Simulation summary

Q: What does rev-vdW-DF2//r²SCAN+rVV10 give for the ligand transfer F* + WCl6 → Cl* + WFCl5, which hands Cl to a top Hf atom (originally bonded to 6 F) on HfF4 (100) surface (1.52 nm² supercell) (remark: r2SCAN+rVV10 missed its lab check on barriers)?
A: The intrinsic barrier from the adsorbed state is 0.81 eV, the transition-state energy relative to the separated reactants is 0.17 eV and the reverse activation energy from the adsorbed products is 0.74 eV.

Q: What does DD-r²SCAN + one-dimensional multiphonon theory with HSE06 coupling give for interstitial Ni in α-Al2O3 in R-3c (net spin 0 μB at charge 0 and 1 μB at charge -1) (remark: one charge is never the lowest (negative U); from an extrapolated curve; such values missed their lab check badly, and real capture can be far faster)?
A: The direct nonradiative multiphonon electron capture cross section at T = 300 K, initial charge state 0 is 6.8e-15 cm².

Task: estimate the HISS result for In_Al defect near the interface between amorphous Al2O3 and the amorphous InGa3Zn2O8 beneath it (4-coordinated site (all O) in amorphous Al2O3, 2.3 Å away from interface 2) (remark: one site in one model; involves a charge at which the stack's own anions bond to each other; the same calculation in HSE06 missed its lab check).
Answer: effective Hubbard correlation energy U of the defect at charge +1 -0.31 eV

Task: estimate the r²SCAN result for an O atom (bonded to 1 In and 2 Ga; 3.97 Å from the defect) at an O vacancy (charge +2; the missing O was bonded to 3 Ga; nearest metals Ga at 1.9 Å, Ga at 2.2 Å, Ga at 2.8 Å, Ga at 3.0 Å and Ga at 3.3 Å) in non-crystalline In-Ga oxide of metal composition In:Ga = 1:5 (remark: not checked against measurements; a learned potential made the glass; includes a lasting rearrangement of the glass; without the cell's charged background, about 0.2 eV higher per unit of positive charge; with the core hole its sign may differ).
Answer: O 1s binding energy shift in the initial-state approximation, relative to the O mean in the pristine film -0.30 eV and initial-state chemical shift of the O 1s XPS binding energy from the same atom's defect-free value -0.18 eV

Task: estimate the B3LYP-D4/C-PCM result for the intermediate in the aqueous cleavage of the Si-H bond of Si(SiH3)3-H (a cluster model of silicon) by F⁻ (6 further explicit waters, etchant at 1 mol/L, associative path; at this point: adduct).
Answer: Si(central)–H(leaving) bond length 1.487 Å, Si–F distance to the incoming group 1.902 Å and ∠(new ligand–central atom–leaving group) 87 deg

Task: estimate the LAK on r²SCAN geometries result for In2O3 (Ia-3) doped with niobium to 4.8×10²⁰ cm⁻³ (1.56% of the indium sites) (periodically repeated neutral dopants, site with 6 O neighbors and point symmetry 2, r2SCAN lattice constants of the pristine host, no SOC) (remark: the same calculation in HSE06 missed its lab check).
Answer: calculated dopant-induced band-gap change ΔEg between host-derived band edges 0.036 eV

Task: estimate the RPBE on r²SCAN geometries result for interstitial platinum (Pt_i) in ruthenium monosilicide (RuSi) in Pm-3m (remark: not checked against measurements; it pushes an atom of Si off its site).
Answer: heat of solution of Pt from bulk platinum 7.07 eV

Task: estimate the ωB97M-V//r²SCAN+rVV10 result for the reaction WF6 → WF5* + F* (dissociative adsorption) on unpassivated monoclinic WO3(001) surface (1.08 nm² supercell) (remark: r2SCAN+rVV10 missed its lab check on barriers).
Answer: forward reaction barrier from the adsorbed state 0.52 eV, transition-state energy relative to the separated reactants -0.12 eV, activation energy for the back reaction 0.34 eV and overall energy barrier (largest rise from any state to a later one) 0.52 eV

Task: estimate the PBEsol ΔSCF on r²SCAN+rVV10 geometries result for a C atom (bonded to 3 F and C; C-F 1.33 to 1.35 Å, C-C 1.53 Å) of intact adsorbed hexafluoroacetylacetone (enol) on clean Pt(111) (adsorbed at a surface density of 0.94 × 10¹⁴ per cm²) (remark: not checked against measurements).
Answer: core-level C 1s binding-energy shift (relative to C bonded to 3 F and C in gaseous Hhfac, 1.32, 1.34, 1.35 and 1.54 Å from its heavy neighbours, after adding the adsorbate-free surface's work function) -2.00 eV

Q: What does LC-ωPBE-D3(BJ)/SMD//B3LYP-D4 give for aqueous-phase Hf–O bond breaking by H3PO4 in the Hf(OH)3-OAl(OH)2(H2O) cluster modelling doped or mixed-composition HfO2 (3 additional explicit water molecules, 1 M etchant, pathway in which the metal first binds the incoming group) (remark: this method missed its lab check; includes the metal's uptake of water; the metal may hold too few waters; forms with a further bridge, which can be much lower, were left out)?
A: The G(reactant complex) − G(separated reactants) at 25 °C is -93.9 kJ mol⁻¹, the free energy of the Hf–O bond-forming transition state TS1 relative to the isolated reactants at 25 °C is -66.0 kJ mol⁻¹, the ΔG of the intermediate vs. separated reactants (bond intact, new ligand other than H2O on the metal, 25 °C) is -123.4 kJ mol⁻¹, the Gibbs free energy of TS2 (Hf–O bond cleavage) relative to the separated reactants at 25 °C is -82.1 kJ mol⁻¹ and the Gibbs energy ΔG of the post-reactive complex relative to the reactants at infinite separation (25 °C) is -122.7 kJ mol⁻¹.

Q: What does ωB97M-V//ωB97X-D3(BJ) give for the metathesis reaction ZrF4 + SiH(CH3)3 → ZrHF3 + SiF(CH3)3 in the gas phase?
A: The ratio of the Eckart tunneling-corrected to the uncorrected rate constant for the highest TS at 100 °C is 1, the ratio of the Eckart tunneling-corrected to the uncorrected rate constant for the highest TS at 200 °C is 1, the ratio of the Eckart tunneling-corrected to the uncorrected rate constant for the highest TS at 300 °C is 1 and the ratio of the Eckart tunneling-corrected to the uncorrected rate constant for the highest TS at 400 °C is 1.

Task: estimate the optB88-vdW//rev-vdW-DF2 result for Si2H6 adsorbate on Ru(0001) with a preadsorbed Me-amd density of 3.1 nm⁻² (1.59 nm² cell, Me-amd: N,N'-dimethylacetamidinate) (remark: the same calculation in rev-vdW-DF2 missed its lab check on clean surfaces; an adsorbed state may be short-lived; only a state on top of the layer, and a chemisorbed one may have been missed; it may split as it lands).
Answer: chemisorption or physisorption energy (negative if bound) -0.48 eV

Q: What does HSE06 give for interstitial O near the interface of HfO2/SiO2 on Si0.75Ge0.25(001) strained to Si (0.0 Å into the Si0.75Ge0.25 from interface 1, the upper (001) face of Si0.75Ge0.25 against SiO2, bonded to 2 Si at charge 0, bonded to 2 Si at charge -2) (remark: one site in one model; its rebonding leaves an atom further out short of a bond)?
A: The total spin moment in charge state -1 is 1 Bohr magnetons, the closest-neighbor bond length of the O atom, to Si, charge state -1 is 1.629 Å, the net atomic charge on the O atom from IAO population analysis, charge state -1 is -0.96 e and the largest atomic Hirshfeld spin population, on Ge, charge state -1 is 0.34 Bohr magnetons.

Task: estimate the optB88-vdW//rev-vdW-DF2 result for the reaction Rh(PF3)* → Rh* + PF3* on Al/Rh-terminated RhAl(110) precovered with 4.0 Al(CH3) per nm² (1.01 nm² cell) (remark: the same calculation in rev-vdW-DF2 missed its lab check on clean surfaces' barriers).
Answer: activation energy from the adsorbed reactant 0.96 eV, activation barrier for the back reaction starting from separately adsorbed products 1.19 eV and ΔETS relative to the clean surface (gas-phase reference for both) -1.35 eV

Task: estimate the binary-encounter-Bethe (BEB) theory on G0W0 levels//ωB97X-D3(BJ) result for gaseous MoHF (name: fluorohydridomolybdenum) (remark: not checked against measurements).
Answer: electron-impact ionization rate constant (Maxwellian EEDF, Te = 2 eV) 3.9e-16 m³/s, electron-impact ionization rate constant (Maxwellian EEDF, Te = 3 eV) 2.6e-15 m³/s, electron-impact ionization rate constant (Maxwellian EEDF, Te = 5 eV) 1.4e-14 m³/s and electron-impact ionization rate constant (Maxwellian EEDF, Te = 10 eV) 6.1e-14 m³/s

Q: What does G0W0@ωB97X-D3(BJ)//ωB97X-D3(BJ) give for gaseous SeMe(NHtBu) (name: (tert-butylamido)(methyl)selenium)?
A: The EB of occupied level 1 (numbered from the HOMO, degenerate levels grouped) is 8.3 eV, the EB of occupied level 2 (numbered from the HOMO, degenerate levels grouped) is 8.9 eV, the EB of occupied level 3 (numbered from the HOMO, degenerate levels grouped) is 11.5 eV, the EB of occupied level 4 (numbered from the HOMO, degenerate levels grouped) is 11.8 eV, the EB of occupied level 5 (numbered from the HOMO, degenerate levels grouped) is 12.2 eV and the EB of occupied level 6 (numbered from the HOMO, degenerate levels grouped) is 12.7 eV.